DFT results

Within HSE06-D3(BJ)//r2SCAN+rVV10, the ligand transfer F* + Hacac → acac* + HF, which hands acac to a top Al atom (originally bonded to 5 F) on a-AlF3 (1.39 nm² surface cell) (remark: not checked against measurements; one site of one small amorphous model; the product has a lower form) is found to have an energy of reaction between the separated reactants and the separated products of 0.54 eV and a reaction energy of the product desorption step of 1.64 eV.
Within HISS, substitutional carbon (C_O) with additional hydrogen near the a-HfO2/a-In3GaZn2O8 heterointerface (at a depth of 2.5 Å in amorphous In3GaZn2O8 from interface 1) (remark: one site in one model; one charge is only metastable; the glass itself may hold the carrier; includes a wider rearrangement of the stack; the same calculation in HSE06 missed its lab check) is found to have a defect level (+1/0) above E_V of a-In3GaZn2O8 of 3.57 eV.
7.6×10²⁰ cm⁻³ S-doped SiC (polytype 3C, F-43m, Si-site dopant fraction 1.56%) (periodic dopant array, charge state q = 0, cell fixed to the undoped r2SCAN lattice, local symmetry -43m, no SOC) was studied in HSE06 on r2SCAN geometries (remark: this method missed its lab check; another form is close in energy, and other methods may prefer it), where its electron effective mass from the plasma frequency (undoped host, rigid bands, same n) equals 0.362 m_e and its unscreened plasma energy E_p for an equal density of conduction electrons in the frozen band structure of the undoped crystal equals 2.40 eV.
Within HSE06 on r2SCAN geometries, a Zn atom (bonded to 3 O; to 4 O without the defect; 2.33 Å from the defect) at an O vacancy holding one H (charge -1; as H on metal; the missing O was bonded to 1 Ga and 2 Zn; nearest metals Ga at 1.7 Å, Zn at 2.0 Å, Zn at 2.3 Å, Zn at 2.8 Å and Ga at 3.6 Å) in amorphous Ga-Zn oxide (Ga:Zn = 1:1) (remark: such values missed their lab check; a learned potential made the glass; it may ionize in a larger cell; metals trap two of the electrons) is found to have a nuclear quadrupole coupling constant C_Q of ⁶⁷Zn of 46.1 MHz.
A Ga atom (bonded to 5 O; 3.22 Å from the defect) at an O vacancy holding one H (charge -1; as H on metal; the missing O was bonded to 1 In, 1 Ga and 2 Zn; nearest metals Ga at 1.8 Å, Zn at 2.1 Å, In at 2.4 Å, Zn at 2.7 Å and Ga at 3.2 Å) in amorphous In-Ga-Zn oxide (In:Ga:Zn = 3:2:1) was studied in DFT (r2SCAN) (remark: not checked against measurements; a learned potential made the glass; it may ionize in a larger cell; metals trap two of the electrons, and in HSE06 such forms are almost never as stable as charge +1; without the cell's charged background, about 0.2 eV higher per unit of positive charge; with the core hole its sign may differ), where its initial-state ΔBE(Ga 1s) vs. the Ga mean in the defect-free film equals 0.01 eV and its initial-state ΔBE(Ga 1s) vs. the same atom without the defect equals 0.11 eV.
An In atom (bonded to 6 O at 2.00 to 2.31 Å) in In-Ga-O in the amorphous phase (In:Ga at. ratio 1:1) (sample 8, generated by quenching, no defect introduced) was studied in r2SCAN with semicore states (remark: such values missed their lab check, which had only other elements; a learned potential made the glass), where its ¹¹⁵In quadrupolar coupling constant C_Q equals -314 MHz.
Within PBEsol on r2SCAN geometries, silicon diffusing by the vacancy mechanism in Au (gold) (Fm-3m, cubic) (substitutional on the Au site, paired with V_Au) (remark: not checked against measurements) is found to have a highest saddle-point energy for solute jumps, relative to the most stable solute–vacancy pair of 0.01 eV.
Ir(cod)(a) → Ir(a) + cod(a) on the Ir(100) facet (cod: 1,5-cyclooctadiene) was studied in r2SCAN+rVV10//rev-vdW-DF2 (remark: this method puts whole depositions too far uphill), where its energy of reaction with all species adsorbed separately equals 0.44 eV.
MoHCp adsorbed on Si-terminated Mo5Si3(110) was studied in r2SCAN+rVV10//rev-vdW-DF2 (remark: the same calculation in rev-vdW-DF2 missed its lab check), where its energy of formation from Mo(s), CH4(g) and H2(g) equals 4.28 eV.
Within PBEsol ΔSCF on r2SCAN+rVV10 geometries, an N atom (bonded to 2 C and Hf, and to Hf of the surface; one of 2 alike) of intact adsorbed Hf(NMe2)4 on bare monoclinic-phase HfO2 (001) substrate (θ = 0.95 nm⁻²) (remark: not checked against measurements; the surface is metastable, as it has a lower form; partly dissociated, with a bond stretched by over 18%; includes a rearrangement of the slab) is found to have a core-level shift (CLS) of N 1s referenced to the N atom with 2 C and one Hf as nearest neighbors in an isolated Hf(NMe2)4 molecule of 0.25 eV.
Within r2SCAN+rVV10, W-site-doped 2H-WSe2 (P63/mmc) with an atomic ratio Re/(W + Re) of 3.12% (5.0×10²⁰ cm⁻³) (bulk layered crystal, periodic array of neutral dopants, at the undoped r2SCAN+rVV10 lattice, site symmetry mm2) (remark: not checked against measurements; another form is close in energy, and other methods may prefer it) is found to have a mean nearest-neighbour distance of rhenium of 2.518 Å, a distance from Re to its closest neighboring atom of 2.482 Å, a longest Re nearest-neighbor bond length of 2.536 Å, a Re offset from the regular lattice position of 0.16 Å, a total moment μ_tot per dopant of 0.99 μ_B and a ⟨d_NN⟩ of the replaced atom in the pure host of 2.533 Å.
Within DFT (r2SCAN), the F_O-V_O complex in ZrSiO4 (zirconium orthosilicate) (I4_1/amd, tetragonal) (in the lowest-lying minimum on its diffusion path) (remark: a rival form or path lies close; not checked against measurements) is found to have an Ω_rel for q = +1 with E_F at the valence-band maximum of -2.7 Å3 and a relaxation volume of the defect with charge +1, electron chemical potential at the CBM of 1.8 Å3.